Simulation summary

## amorphous In2O3, O atom (bonded to 4 In; 3.28 Å from the defect) at an O vacancy (charge +2; the missing O was bonded to 4 In; nearest metals In at 2.3 Å, In at 2.5 Å, In at 2.5 Å, In at 2.7 Å and In at 3.7 Å)
HSE06 on r²SCAN geometries results
remark: such values missed their lab check; a learned potential made the glass; the sign means little, as η is near 1
electric quadrupole coupling constant C_Q of the O-17 nucleus: 3.21 MHz

## amorphous In-Ga-Zn-O (In:Ga:Zn = 2:1:2), O atom (bonded to 1 In and 2 Zn at 1.91 to 2.07 Å), pristine, quenched model 7
r²SCAN results
remark: such values missed their lab check; a learned potential made the glass
electric quadrupole coupling constant C_Q of the O-17 nucleus: 4.97 MHz
ηQ: 0.53

## a-GaZnO (Ga:Zn = 2:1), O atom (bonded to 1 Ga and 2 Zn; 3.06 Å from the defect) at an O vacancy holding one H (charge +1; as H on metal; the missing O was bonded to 2 Ga and 1 Zn; nearest metals Zn at 1.9 Å, Ga at 2.0 Å, Ga at 2.5 Å, Ga at 3.1 Å and Ga at 3.2 Å)
r²SCAN results
remark: such values missed their lab check; a learned potential made the glass
electric quadrupole coupling constant C_Q of the O-17 nucleus: 5.54 MHz
ηQ: 0.60

## amorphous In-Ga-Zn-O (In:Ga:Zn = 1:2:1), O atom (bonded to 2 Ga and 1 Zn; 2.91 Å from the defect) at an O vacancy holding one H (charge -1; as H on metal; the missing O was bonded to 1 In and 2 Zn; nearest metals Zn at 1.7 Å, Zn at 1.9 Å, In at 2.3 Å, Ga at 3.3 Å and Ga at 3.7 Å)
HSE06 on r²SCAN geometries results
remark: such values missed their lab check; a learned potential made the glass; metals trap two of the electrons, and in HSE06 such forms are almost never as stable as charge +1
electric quadrupole coupling constant C_Q of the O-17 nucleus: 6.07 MHz